Simulation summary

Q: What does ωB97X-D3(BJ) give for gaseous Ni(dmamp) (name: (1-dimethylamino-2-methyl-2-propoxo)nickel)?
A: The ZPVE is 5.476 eV.

Q: What does RPBE//rev-vdW-DF2 give for the reaction SiH3F* → SiH3* + F* on Si-terminated Mo5Si3(110) (remark: not checked against measurements)?
A: The surface reaction energy ΔE, each adsorbate in its own cell is -0.14 eV.

Task: estimate the r2SCAN (VASP) result for Cu on Al's site at the intrinsic stacking fault on (111) in Al (space group Fm$\bar{3}$m, No. 225).
Answer: relaxation volume at a bulk-like site far from the fault plane -5.2 Å³

Q: What does a collision-limit estimate on CCSD(T)//PBE0-D3(BJ) give for the gas-phase reaction ScCl3(C2H4) → ScCl3 + C2H4 (remark: not checked against measurements)?
A: The upper-bound log10 k(p→∞) at 200 °C, with k in s⁻¹ is 7.4, the upper-bound log10 k(p→∞) at 300 °C, with k in s⁻¹ is 9.0 and the upper-bound log10 k(p→∞) at 400 °C, with k in s⁻¹ is 10.2.

Task: estimate the LAK on r2SCAN geometries result for a Zn atom (bonded to 4 O; 3.12 Å from the defect) at interstitial H (charge -1; as a hydroxyl; nearest metals Ga at 2.5 Å, Ga at 2.6 Å, Zn at 2.7 Å, Zn at 2.7 Å and Zn at 3.0 Å) in amorphous In-Ga-Zn-O (In:Ga:Zn = 2:1:2) (remark: such values missed their lab check; a learned potential made the glass; it may ionize in a larger cell; metals trap two of the electrons, and in HSE06 such forms are almost never as stable as charge +1; includes a lasting rearrangement of the glass).
Answer: ⁶⁷Zn NQCC (C_Q) 23.6 MHz

Q: What does RPBE+D4 give for B substituting for Si at the coincidence interface of Si-terminated CoSi2(111) with two sheets of graphene (interfacial area of 1.10 nm² per solute, 3:7 surface-cell matching, rotated 10.9°, strains of 0.1% and 0.1% applied to the graphene) (remark: not checked against measurements; an idealized interface, with no sites tried inside the graphene)?
A: The segregation energy at the most stable site, relative to a substitutional site in bulk CoSi$_2$ (negative = favorable segregation) is -0.50 eV.

Q: What does ωB97M-V//ωB97X-D3(BJ) give for the gas-phase dissociative ionization e⁻ + SiEt(NMe2)3 → Si(NMe2)3⁺ + C2H5 + 2 e⁻ (remark: not checked against measurements)?
A: The 0 K thermochemical threshold energy is 8.62 eV.

Task: estimate the PBEsol on r2SCAN geometries result for Y on Al's site (3.6 Å into the amorphous Al2O3 from the electrode's outer plane; nearest its centre are Y at 0.0 Å, O at 2.2 Å and O at 2.3 Å) in a stack of amorphous Al2O3 between TiN(001) electrodes with 5.2 more O per nm² (remark: atoms' shifts narrowly missed their lab check; one small model of the interface; the stack has a lower, rebuilt form; includes a wider rearrangement of the stack; atoms move off their sites).
Answer: defect-induced initial-state O 1s CLS of a single atom at 2.7 Å from the centre of the defect 1.10 eV, change in Al 2p binding energy on introducing the defect (initial-state model, 2-atom average for the lower-valued of 2 kinds of site 3.2 Å from the defect centre) 0.20 eV, initial-state Al 2p BE shift due to the defect for the atom with the higher of 2 distinct values 3.2 Å from its center 0.60 eV, defect-induced initial-state Al 2p CLS of a single atom at 3.3 Å from the centre of the defect 0.22 eV, defect-induced initial-state O 1s binding-energy shift for one atom 3.4 Å from the defect center (lower-valued of 2 site types at that distance) -0.03 eV and initial-state O 1s BE shift due to the defect for the atom with the higher of 2 distinct values 3.4 Å from its center 0.30 eV

Q: What does DD-r2SCAN give for Hf-site Tc in monoclinic HfO$_2$ (net magnetization 2 μB (q = -1), 1 μB (q = -2)) (remark: such barriers missed their lab check, and real ones can be far lower)?
A: The electron capture barrier E$_b$ (classical, CCD, initial charge state q = -1) is 0.04 eV and the activation barrier for capture of an electron at charge -1, Marcus model is 0.03 eV.

Q: What does optB88-vdW//rev-vdW-DF2 give for Al(N(CH$_3$)$_2$)2Br(ad) → Al(N(CH$_3$)$_2$)2(ad) + Br(ad) on Al$_3$Ti(110) (Al-terminated) (remark: this method puts whole depositions too far uphill)?
A: The surface reaction energy ΔE, each adsorbate in its own cell is 0.28 eV.

Task: estimate the ωB97M-V//ωB97X-D3(BJ) result for gaseous GeMe3(SiMe3) (name: trimethyl(trimethylsilyl)germane) (remark: not checked against measurements).
Answer: first vertical ionization energy 8.60 eV and ionization energy (adiabatic) 7.75 eV

Task: estimate the RPBE//r2SCAN+rVV10 result for the ligand transfer F* + SiCl4 → Cl* + SiFCl3, which hands Cl to the added Al atom (originally bonded to 5 F; already with 2 Cl in place of as many F) on α-AlF$_3$(01$\bar{1}$2) carrying one AlF$_3$ adspecies (1.92 nm² slab cell) (remark: r2SCAN+rVV10 missed its lab check on barriers; a higher saddle may lie on the way; other bonds change too; the barrier may be largely the molecule's release from another site; the product has a lower form).
Answer: overall barrier including desorption (largest rise from any state to a later one) 1.37 eV

Task: estimate the PBE0-D3(BJ)//ωB97X-D3(BJ) result for electron-impact fragmentation of free [AlBr$_3$]2 into the AlBr$_3$⁺ cation and the AlBr$_3$⁻ anion (remark: not checked against measurements).
Answer: 0 K thermochemical threshold energy 9.95 eV

Q: What does ωB97X-D3(BJ) give for the reactant complex of the gas-phase protolysis SiH3N(CH3)2 + HCl → SiH3Cl + HN(CH3)2 (singlet)?
A: The r(H–N) for the bond made in the reaction is 1.64 angstrom and the bond order (Mayer) of the H–N bond formed on going from reactants to products is 0.13.

Q: What does r²SCAN give for N-site Se in beta-Si$_3$N$_4$ (space group P6$_3$/m, No. 176) (N site (3 × Si, 1.73–1.74 Å), q = -3)?
A: The N QTAIM charge (single atom, 3.3 Å from the defect centre, higher-valued of 2 site types there) is -2.27 e, the mean Bader charge on 2 N atoms at 3.5 Å from the defect centre is -2.29 e, the mean Bader charge on 2 N atoms at 3.6 Å from the defect centre is -2.31 e, the QTAIM charge of a single Si atom 3.9 Å away from the defect centre is 3.05 e and the QTAIM charge of a single N atom 4.1 Å away from the defect centre is -2.32 e.

Q: What does r2SCAN molecular dynamics give for one impact of a neutral 25 eV H atom on rearranged form of amorphous SiO2 with F (incident along the normal, aimed at a point 0.1 Å from the highest Si atom, on a line that passes 0.89 Å from F 0.8 Å above the top and 0.10 Å from Si 0.4 Å below the top, slab at 0 K) (remark: not checked against measurements; one trajectory, not a mean; a learned potential made the glass)?
A: The number of broken bonds remaining in the slab is 0.00.

Task: estimate the RPBE on rescaled r2SCAN geometries result for a free-standing 3 nm thick (110) film of Ir (space group Fm$\bar{3}$m, No. 225) (22 monolayers) (remark: not checked against measurements).
Answer: energy ΔE above the bulk crystalline phase (T = 0 K) 0.159 eV atom⁻¹ and excess energy per unit nominal surface area at 0 K 2.62 J/m^2

Task: estimate the LDA result for a rutile TiO$_2$ supercell (8 formula units) with 2 Sc substituting for Ti and 2 F for O (lowest-energy configuration found, relaxed to zero stress, space group P1, ideal rutile axes with a ≤ b, single domain at 0 K and constant strain) (remark: the same calculation in r2SCAN+rVV10 missed its lab check; the cell is polar, so this may be a frozen ferroelectric's response; undoped rutile TiO2 comes out much too soft).
Answer: average static permittivity ⟨ε$_s$⟩ 58.6, static relative permittivity along the a axis 65.2, b-axis static k value 65.3 and static ε$_r$ along c 45.4

Task: estimate the CCSD(T)//ωB97X-D3(BJ) result for the gas-phase ion-pair formation e⁻ + SbH2(iPr) → SbH2⁻ + iPr⁺ + e⁻ (remark: not checked against measurements).
Answer: 0 K thermochemical threshold energy 8.21 eV

Q: What does PBEsol give for substitutional Si on Ti sites at the (113) twin boundary of C54-TiSi$_2$ (one antisite atom per 0.72 nm², with a the shortest axis and c the longest) (remark: not checked against measurements; the antisite atom relaxes over 1 Å off that site)?
A: The segregation energy at the most stable site, relative to a substitutional site in bulk TiSi$_2$ (negative = favorable segregation) is -2.15 eV.

Q: What does ωB97M-V//ωB97X-D3(BJ) give for gaseous HfCl3(PH3) (name: trichloro(phosphine)hafnium) (remark: not checked against measurements)?
A: The ionization energy (adiabatic) is 6.14 eV.

Task: estimate the B2GP-PLYP-D3(BJ)//ωB97X-D3(BJ) result for the gas-phase dissociative electron attachment e⁻ + Si(OMe)3(OAc) → Si(OMe)2(OAc) + OCH3⁻ (remark: not checked against measurements).
Answer: 0 K thermochemical threshold energy 3.53 eV

Task: estimate the r²SCAN result for Al on Ru's site at the antiphase boundary on (110) in RuAl (space group Pm$\bar{3}$m, No. 221) (R = 1/2[1$\bar{1}$1], after in-plane sliding away from the ideal structure) (remark: not checked against measurements; the reference site may not be converged).
Answer: E$_{seg}$ at the site nearest the fault plane, negative for binding 0.073 eV and minimum segregation energy among sites near the fault, negative if attractive -0.014 eV

Q: What does r²SCAN give for Ga$_2$O$_3$ ($\bar{1}$11) (space group C2/m, No. 12) (β-gallia-type structure, axes b < c < a, β = 104°, 16.1 Å slab, relaxed in the 1×1 cell, cut between atomic planes 0.30 Å apart, with O outermost on both sides, for the O atom 0.36 Å below the outermost atom)?
A: The out-of-plane displacement Δz from the bulk site (positive outward) is 0.16 angstrom, the in-plane shift Δr$_∥$ from the bulk lattice site is 0.46 angstrom, the Bader charge is -1.26 e and the shortest O-Ga interatomic distance is 1.797 angstrom.